Calculated properties

| Crystal | Symmetry | System | Theory | Remark | Result |
|---|---|---|---|---|---|
| freestanding (001)-oriented film of GeO2 in the α-PbO2 structure (Pbcn, 10 cation layers thick) | - | indexed on a 4.3 × 5.3 × 4.8 Å cell, bare | r²SCAN+rVV10 | this method missed its lab check | Δd_1,2/d_bulk (cation layers counted from the surface, average of both surfaces) 0.6 %; Δd_2,3/d_bulk (cation layers counted from the surface, average of both surfaces) 0.5 %; Δd_3,4/d_bulk (cation layers counted from the surface, average of both surfaces) 0.0 %; Δd_5,6/d_bulk (cation layers counted from the surface, average of both surfaces) 0.0 % |
| Pt(CH2CCH2) adsorbed on Pt(111) | - | - | rev-vdW-DF2 | - | Bader net charge Q_ads 0.09 e; ΔΦ upon adsorption (1 adsorbate per 1.29 nm²) -0.74 eV; ω_max of the adsorbate (harmonic) 3075 cm^-1 |
| α-Al2O3 | R-3c | Re on Al's site, net spin 2 μB at charge 0 and 1 μB at charge -1 | r2SCAN | a lower electronic state was found; the carrier changes its orbital on the way; such barriers missed their lab check, and real ones can be far lower | non-radiative electron-capture barrier by Marcus theory, starting from charge state 0 0.11 eV |
| zinc telluride | - | Pt_{Zn} defect | HSE06 | - | PL band width W(300 K) for electron capture by the 0 state 0.24 eV |
| a-In–Ga–Zn–O with cation ratio In:Ga:Zn = 1:4:1 | - | O atom (bonded to 2 Ga and 1 Zn; 2.47 Å from the defect) at interstitial H (charge -1; as H on metal; nearest metals Ga at 1.7 Å, Ga at 1.8 Å, Ga at 2.7 Å, Ga at 2.9 Å and Zn at 3.2 Å) | r2SCAN | not checked against measurements; a learned potential made the glass; usually not the lowest form at this charge; without the cell's charged background, about 0.2 eV higher per unit of positive charge; with the core hole its sign may differ | initial-state O 1s core-level binding energy shift relative to the O average in the defect-free film -0.33 eV; O 1s binding energy shift in the initial-state approximation, relative to the same atom without the defect -0.37 eV |
| CaF2 bulk | Fm-3m | etch reaction CaF2(s) + H(Me2amd)(g) → CaF(Me2amd)(g) + HF(g) (Me2amd = N,N'-dimethylacetamidinate) | r²SCAN+rVV10 | - | overall reaction energy per removed atom 4.87 eV |
| rhombohedral bismuth triselenide | R-3m | substitutional Ce on the Bi site | r²SCAN+rVV10 | - | number of unpaired electrons in the +1 charge state 0.0; number of unpaired electrons in the 0 charge state 1 |
| HCHO* dissociation to HCO* + H* on CH2CHCH2/Ru(0001) with 2.9 CH2CHCH2 species/nm² | - | 1.02 nm² cell | rev-vdW-DF2 | not checked against measurements; an adsorbed state may be short-lived | reaction energy with each species adsorbed separately -0.39 eV |